| Crystal | Functional | Length of the Sb-C bond to the dissociating ligand before dissociation [Å] | Total Wiberg-Mayer bond index to the leaving ligand | Relaxed force constant (1/compliance constant) of the scissile bond [N/m] | QTAIM charge of the leaving ligand in the reactant [e] | D_e to unrelaxed fragments [kJ/mol] |
|---|---|---|---|---|---|---|
| gas-phase reaction SbMe2(tBu) → SbMe2 + tBu | PBE0-D3(BJ) | 2.203 | 0.86 | 176 | -0.31 | 246 |